La_i in amorphous Hf₄₁Si₁₁N₄₈, relaxed from the largest voids, site-averaged | r2SCAN (remark: a learned potential made the glass) | Bader charge of La (at the easiest hop's saddle) 1.52 e | Bader volume of La (at the easiest hop's saddle) 20.8 Å³ | magnetic moment of La (at the easiest hop's saddle) 0.1 μB | distance from La to its nearest atom (at the easiest hop's saddle) 2.39 Å
La on Ta's site in amorphous Ta4N, mean over sites | r2SCAN (remark: a learned potential made the glass) | Bader charge of La 0.65 e | Bader volume of La 19.9 Å³ | magnetic moment of La 0 μB | distance from La to its nearest atom 2.45 Å
La_i in amorphous Ti₃₈B₂₅N₃₇, relaxed from the largest voids, site-averaged | r2SCAN (remark: a learned potential made the glass) | Bader charge of La (at rest) 1.73 e | Bader volume of La (at rest) 18.5 Å³ | magnetic moment of La (at rest) 0 μB | distance from La to its nearest atom (at rest) 2.38 Å
HfB₂ (space group P6/mmm, #191), La-on-Hf substitution | r2SCAN | Bader charge of La 1.16 e | magnetic moment of La 0 μB | relaxation volume 12.9 Å³ | shortest La-B distance 2.60 Å | shortest La-Hf distance 3.15 Å